First-principles data

1. amorphous HfO2 with a surface OH density of 6.7 nm⁻², surface O atom (bonded to 2 Hf, and to B of the adsorbate; 1.8 Å below the adsorbate-free surface's top heavy atom) beside intact adsorbed BF3, adsorption density 0.84 nm⁻²: r2SCAN+rVV10 (remark: one small patch, and a learned potential made the glass; a bond of the surface opens) shortest O–Hf bond 2.14 Å, longest O–Hf bond length 2.15 Å, length of the O-B bond to the adsorbed species 1.43 Å